* triclinic La2CoNiO5 in P-1: HSE crystallographic density D_x 6.818 g/cm3, mean distance to the closest neighbouring atom 1.994 Å, a 5.563 Å, b-axis length 5.574 Å, cell parameter along the c axis 7.513 Å, mean interatomic distance between nickel and its 4 nearest neighbouring atoms 1.949 Å
* Co3Zn in P4/mmm, (110) surface, 8.9 Å film: LDA magnetization M 1.13 Bohr magnetons per atom